Simulation summary

Calculations on Hf<sub>3</sub>Zr<sub>2</sub>Sn<sub>2</sub> (No. 12) with r2SCAN yield a field gradient Vzz (Zr) of -4.30 ×10²¹ V/m², a field gradient's asymmetry (Zr) of 0.23, a quadrupole coupling size (Zr) of 18.3 MHz, a highest NQR line (Zr) of 5.43 MHz, a field gradient Vzz (Sn) of -4.09 ×10²¹ V/m² and a field gradient's asymmetry (Sn) of 0.68.

With r2SCAN, we obtain for ZrCuP (P4/nmm) a field gradient Vzz (Zr) of 0.16 ×10²¹ V/m², a field gradient's asymmetry (Zr) of 0.00, a quadrupole coupling size (Zr) of 0.663 MHz, a highest NQR line (Zr) of 0.199 MHz, a field gradient Vzz (Cu) of 0.38 ×10²¹ V/m² and a field gradient's asymmetry (Cu) of 0.00.

With r2SCAN+U, we obtain for FeNbF<sub>6</sub> (No. 2) a field gradient Vzz (Fe) of 17.8 ×10²¹ V/m², a field gradient's asymmetry (Fe) of 0.03, a field gradient Vzz (Nb) of 12.0 ×10²¹ V/m², a field gradient's asymmetry (Nb) of 0.54, a quadrupole coupling size (Nb) of 93.0 MHz and a highest NQR line (Nb) of 15.1 MHz.

With r2SCAN+rVV10, we obtain for K<sub>2</sub>ReI<sub>2</sub>Br<sub>4</sub> (No. 12) a field gradient Vzz (K) of 0.195 ×10²¹ V/m², a field gradient's asymmetry (K) of 0.17, a quadrupole coupling size (K) of 0.284 MHz, a highest NQR line (K) of 0.143 MHz, a field gradient Vzz (Re) of 4.21 ×10²¹ V/m² and a field gradient's asymmetry (Re) of 0.03.

Calculations on Mg<sub>2</sub>Ag<sub>9</sub>Al<sub>4</sub> (No. 164) with r2SCAN yield a field gradient Vzz (Mg) of -0.41 ×10²¹ V/m², a field gradient's asymmetry (Mg) of 0.00, a quadrupole coupling size (Mg) of 1.99 MHz and a highest NQR line (Mg) of 0.596 MHz.

Calculations on C<sub>18</sub>H<sub>16</sub>FeNO<sub>3</sub>Re (No. 2) with r2SCAN+rVV10 yield a field gradient Vzz (N) of -6.46 ×10²¹ V/m², a field gradient's asymmetry (N) of 0.14, a quadrupole coupling size (N) of 3.19 MHz, a highest NQR line (N) of 2.51 MHz, a field gradient Vzz (Re) of 32.9 ×10²¹ V/m² and a field gradient's asymmetry (Re) of 0.19.

With r2SCAN+rVV10, we obtain for C<sub>15</sub>H<sub>12</sub>CrN<sub>2</sub>O<sub>2</sub>S<sub>2</sub> (No. 2) a field gradient Vzz (Cr) of 6.73 ×10²¹ V/m², a field gradient's asymmetry (Cr) of 0.33, a quadrupole coupling size (Cr) of 24.4 MHz and a highest NQR line (Cr) of 12.4 MHz.

With r2SCAN, we obtain for LiSrHg2F8 (P-1) a field gradient Vzz (Li) of -0.23 ×10²¹ V/m², a field gradient's asymmetry (Li) of 0.56, a quadrupole coupling size (Li) of 0.226 MHz, a highest NQR line (Li) of 0.118 MHz, a field gradient Vzz (Sr) of -1.40 ×10²¹ V/m² and a field gradient's asymmetry (Sr) of 0.99.

With r2SCAN, we obtain for AgIn<sub>2</sub>S<sub>4</sub> (No. 227) a field gradient Vzz (Ag) of 0.00 ×10²¹ V/m², a field gradient Vzz (In) of -1.83 ×10²¹ V/m², a field gradient's asymmetry (In) of 0.00, a quadrupole coupling size (In) of 34.2 MHz, a highest NQR line (In) of 5.70 MHz and a field gradient Vzz (S) of 1.55 ×10²¹ V/m².

With r2SCAN+U, we obtain for BaCr(PO<sub>4</sub>)<sub>2</sub> (No. 12) a field gradient Vzz (Ba) of -12.4 ×10²¹ V/m², a field gradient's asymmetry (Ba) of 0.22, a quadrupole coupling size (Ba) of 71.0 MHz, a highest NQR line (Ba) of 35.8 MHz, a field gradient Vzz (Cr) of 6.33 ×10²¹ V/m² and a field gradient's asymmetry (Cr) of 0.93.

Calculations on KYO<sub>2</sub> (No. 166) with r2SCAN yield a field gradient Vzz (O) of 0.31 ×10²¹ V/m², a field gradient's asymmetry (O) of 0.00, a quadrupole coupling size (O) of 0.189 MHz and a highest NQR line (O) of 0.057 MHz.

With r2SCAN, we obtain for CaMgCdF<sub>6</sub> (No. 102) a field gradient Vzz (Ca) of 2.36 ×10²¹ V/m², a field gradient's asymmetry (Ca) of 0.09, a quadrupole coupling size (Ca) of 2.33 MHz, a highest NQR line (Ca) of 0.499 MHz, a field gradient Vzz (Mg) of 0.62 ×10²¹ V/m² and a field gradient's asymmetry (Mg) of 0.47.

Calculations on Mn<sub>3</sub>Ge (No. 223) with r2SCAN yield a field gradient Vzz (Mn) of -3.48 ×10²¹ V/m², a field gradient's asymmetry (Mn) of 0.37, a quadrupole coupling size (Mn) of 27.8 MHz, a highest NQR line (Mn) of 8.12 MHz, a field gradient Vzz (Ge) of -1.70 ×10²¹ V/m² and a field gradient's asymmetry (Ge) of 0.00.

Calculations on Ba<sub>2</sub>HfSeS<sub>3</sub> (No. 71) with r2SCAN+rVV10 yield a field gradient Vzz (Ba) of -5.88 ×10²¹ V/m², a field gradient's asymmetry (Ba) of 0.03, a quadrupole coupling size (Ba) of 33.6 MHz, a highest NQR line (Ba) of 16.8 MHz, a field gradient Vzz (Hf) of 9.58 ×10²¹ V/m² and a field gradient's asymmetry (Hf) of 0.33.

With r2SCAN, we obtain for Pt2Mo-type MoNi<sub>2</sub> a field gradient Vzz (Mo) of -1.56 ×10²¹ V/m², a field gradient's asymmetry (Mo) of 0.62, a quadrupole coupling size (Mo) of 0.832 MHz, a highest NQR line (Mo) of 0.234 MHz, a field gradient Vzz (Ni) of 3.13 ×10²¹ V/m² and a field gradient's asymmetry (Ni) of 0.85.

With r2SCAN, we obtain for LiGeSbO<sub>5</sub> (No. 15) a field gradient Vzz (Li) of 0.24 ×10²¹ V/m², a field gradient's asymmetry (Li) of 0.48, a quadrupole coupling size (Li) of 0.234 MHz, a highest NQR line (Li) of 0.122 MHz, a field gradient Vzz (Ge) of 2.72 ×10²¹ V/m² and a field gradient's asymmetry (Ge) of 0.67.